Calculated properties

[DFT-r2SCAN] tetragonal ZnAgMn6N2 in P4/mmm: density of states within about 0.4 eV of the Fermi level = 0.343 states/eV per atom, spin polarisation near the Fermi level = -20.16 %, largest spin moment on one atom = 3.149 μB
[SevenNet-0 (machine-learned potential)] orthorhombic WSiGe in Pmmn, periodic 2/2 multilayer: volume = 14.6 Å³ per atom
[HSE06@PBE] cubic Li3OCl in Pm-3m: computed band gap = 6.49 eV
[SevenNet-l3i5 (machine-learned potential)] 2H-ScCuO2: energy of formation = -2.38 eV per atom
[LAK] WS2, freestanding sheet, parallel bilayer, S-on-S stacking: computed band gap = 1.82 eV
[PBEsol+D3] Ga2SeS, freestanding sheet, bilayer, parallel stacking, S over Se: binding energy of the two layers = 0.237 J/m²
[DFT-PBEsol] orthorhombic ZnMgO2 in Pmc21: energy of formation = -2.11 eV per atom
[PET-OMAD-S (machine-learned potential)] trigonal MoHfCN in P-3m1, periodic 2/2 multilayer: shear modulus (Hill average) = 153.5 GPa, Young's modulus (Hill average) = 388.2 GPa, elastic constant C11 = 431.1 GPa, elastic constant C12 = 127.1 GPa, elastic constant C13 = 212.8 GPa, elastic constant C33 = 562.2 GPa